With r2SCAN+SOC, we obtain for TiHfCN (space group P4mm, #99) a DOS near EF (about ±0.4 eV) of 0.278 states/eV per atom.

With vdW-DF3-opt2, we obtain for a vanadium dopant on a niobium site in HfNb2Mo (space group P4/mmm, #123) (1 out of 16) a DOS near EF (about ±0.4 eV) of 1.183 states/eV per atom.

With PBEsol, we obtain for the neutral boron interstitial in ordered Sc1.5In0.5HfN3 (space group Pm, #6) (24-atom supercell) a DOS near EF (about ±0.4 eV) of 0.229 states/eV per atom.

With rev-vdW-DF2, we obtain for La3GeSe2 (space group Immm, #71) a DOS near EF (about ±0.4 eV) of 0.346 states/eV per atom.

With r2SCAN+SOC, we obtain for Ga2Al3N3P2 (space group R3m, #160) a DOS near EF (about ±0.4 eV) of 0.058 states/eV per atom.

Calculations on an antimony dopant on an aluminum site (next to 7 Al and 5 Mn) in rhombohedral Mn5Al8 (1 out of 16) with HSE12 yield a DOS near EF (about ±0.4 eV) of 0.329 states/eV per atom, a spin polarization around the Fermi energy of -17.32 %, a net magnetic moment of the simulation cell (spin only) of 34.01 μB and a largest on-site spin moment of 3.826 μB.

With AM05, we obtain for a neutral uranium-on-nickel antisite defect in UNi4Al (space group F-43m, #216) (24-atom supercell) a DOS near EF (about ±0.4 eV) of 1.376 states/eV per atom.

Calculations on a manganese dopant on an iron site (next to 4 B, 5 Co and 6 Fe) in Fe5Co3B4 (space group Amm2, #38) (1 out of 15) with N12 yield a DOS near EF (about ±0.4 eV) of 0.924 states/eV per atom, a spin polarization around the Fermi energy of -21.95 %, a net magnetic moment of the simulation cell (spin only) of 31.62 μB and a largest on-site spin moment of 1.761 μB.

With PBEsol, we obtain for the neutral zinc interstitial in Cu3AsS4 (space group P-43m, #215) (32-atom supercell) (remark: doubtful: a label or description may not fit the structure that was computed) a DOS near EF (about ±0.4 eV) of 0.322 states/eV per atom.

With r2SCAN+D3(BJ)-ATM, we obtain for Cu5Ge (space group C2/m, #12) a DOS near EF (about ±0.4 eV) of 0.290 states/eV per atom.

Calculations on Ti3PdNi3P4 (space group Pm, #6) with PBEsol yield a DOS near EF (about ±0.4 eV) of 0.460 states/eV per atom.

With HSE06, we obtain for a neutral missing iridium atom (12-fold site) in MgIr2 (space group P63/mmc, #194) (36-atom supercell) a DOS near EF (about ±0.4 eV) of 0.499 states/eV per atom.

With rVV10, we obtain for 1T-niobium(IV) sulfide (space group P-3m1, #164) a DOS near EF (about ±0.4 eV) of 0.567 states/eV per atom.

With PBEsol, we obtain for a cadmium dopant on a magnesium site in BaSr2Mg (space group C2/m, #12) (1 out of 8) a DOS near EF (about ±0.4 eV) of 1.160 states/eV per atom.

With HSE06, we obtain for a gold dopant on a platinum site in CrPtPd6 (space group P4/mmm, #123) (1 out of 4) a DOS near EF (about ±0.4 eV) of 0.708 states/eV per atom, a spin polarization around the Fermi energy of 57.66 % and a largest on-site spin moment of 3.721 μB.

Calculations on an arsenic dopant on an iridium site in IrAl3 (space group P63/mmc, #194) (doped with 5.56% arsenic) with PBEsol yield a DOS near EF (about ±0.4 eV) of 0.229 states/eV per atom.

Calculations on a rhenium dopant on a molybdenum site (site 2 of 3) in NbVMo6 (space group P4/mmm, #123) (1 out of 24) with r2SCAN+SOC yield a DOS near EF (about ±0.4 eV) of 0.497 states/eV per atom.

Calculations on a neutral missing uranium atom in UGa3 (space group Pm-3m, #221) (32-atom supercell) with LDA yield a DOS near EF (about ±0.4 eV) of 1.347 states/eV per atom, a spin polarization around the Fermi energy of 3.19 %, a net magnetic moment of the simulation cell (spin only) of 2.617 μB and a largest on-site spin moment of 1.744 μB.

With optPBE-vdW, we obtain for an antimony dopant on a germanium site in LaAu3Ge (space group P1, #1) (1 out of 7) a DOS near EF (about ±0.4 eV) of 0.453 states/eV per atom.

Calculations on a neutral missing nickel atom in RuNi2Al3 (space group P-3m1, #164) (36-atom supercell) with LDA yield a DOS near EF (about ±0.4 eV) of 0.470 states/eV per atom.

Calculations on a neutral missing copper atom (site 1 of 4) in Pt2AuCu9 (space group P4/mmm, #123) (48-atom supercell) with r2SCAN yield a DOS near EF (about ±0.4 eV) of 0.329 states/eV per atom.

Calculations on a germanium dopant on a silicon site in Nb5Si2P (space group Fmmm, #69) (1 out of 8) with HISS yield a DOS near EF (about ±0.4 eV) of 0.391 states/eV per atom.

With r2SCAN, we obtain for a neutral manganese-on-gallium antisite defect in MnFeGa (space group I4mm, #107) (27-atom supercell) a DOS near EF (about ±0.4 eV) of 1.008 states/eV per atom, a spin polarization around the Fermi energy of -23.38 %, a net magnetic moment of the simulation cell (spin only) of 46.18 μB and a largest on-site spin moment of 2.934 μB.

Calculations on a neutral missing tantalum atom in Hf2TaSe4Te2 (space group P3m1, #156) (36-atom supercell) with SCAN+rVV10 yield a DOS near EF (about ±0.4 eV) of 0.249 states/eV per atom.

With HISS, we obtain for W substituting for Ti (7-fold site) in Ti2PdNiSi4 (space group Pm) (1 in 8) a DOS near EF (about ±0.4 eV) of 0.294 states/eV per atom.

With LAK, we obtain for Ni3Si (trinickel silicide) (space group Pm-3m, #221) a DOS near EF (about ±0.4 eV) of 0.643 states/eV per atom.

With PBEsol, we obtain for ZrTiCu (space group Cm, #8) a DOS near EF (about ±0.4 eV) of 0.793 states/eV per atom.

Calculations on Mg3La2YAg3 (space group Amm2, #38) with r2SCAN yield a DOS near EF (about ±0.4 eV) of 0.874 states/eV per atom.

Calculations on CaPt2Au4 (space group I4/mmm, #139) with WC yield a DOS near EF (about ±0.4 eV) of 0.440 states/eV per atom.

With PBEsol, we obtain for Hf3V3Nb2Co4 (space group I4/mmm) a DOS near EF (about ±0.4 eV) of 1.248 states/eV per atom, a spin polarization around the Fermi energy of 10.63 % and a largest on-site spin moment of 0.729 μB.

Calculations on Nb3Mo13 (space group Pm-3m, #221) with OFR2 (remark: doubtful) yield a DOS near EF (about ±0.4 eV) of 0.493 states/eV per atom.

Calculations on Al substituting for Ga in Nb2GaC MAX phase (space group P63/mmc) (1 in 8) with r2SCAN yield a DOS near EF (about ±0.4 eV) of 0.379 states/eV per atom.